Simulation summary

Compound & Space group & Case & Method & Result \\
\hline
SnSe$_{2}$ (stannic selenide) & - & two-dimensional crystal & PBE & ionisation energy 6.05 eV \\
BaScO$_{2}$I & Cmcm, #63 & - & SevenNet-0 (machine-learned potential) & lowest optical phonon frequency at Γ (imaginary shown as negative) 44.75 cm^-1 \\
FeNiB2 & Amm2 & - & LDA & maximum first-shell B–neighbour separation r$_{max}$ 2.110 angstrom \\
Hf$_{4}$WSi$_{5}$ & R$\bar{3}$m, #166 & at 12 GPa & r2SCAN & density of electronic states g(E) within roughly 0.2 eV on either side of the Fermi level 0.237 states/eV per atom \\
In$_{4}$SbN$_{3}$ & P$\bar{4}$3m, #215 & - & LDA & bulk modulus 102 GPa \\
GeSc$_{3}$SbSe$_{7}$ & P3m1, #156 & - & rVV10 & density 4.806 g/cc; mean nearest-neighbor separation 2.739 angstrom; cell length a 3.969 angstrom; unit cell dimension c 22.34 angstrom; average nearest-neighbor distance at the 6-coordinate Sc site 2.768 angstrom \\
SnGeSb$_{4}$Te$_{8}$ & - & two-dimensional crystal, +1% biaxial strain in its plane & MACE-MPA-0 (machine-learned potential) & ΔE vs. the undeformed cell 1.192 meV atom⁻¹; avg. in-plane σ$_{2D}$ (tension > 0) 0.796 N/m \\
Hf$_{2}$TiSe$_{4}$Te$_{2}$ & P3m1, #156 & +1.6% biaxial strain in the (0001) plane & PBE+D3(BJ) & cell volume per atom 25.1 Å³/atom \\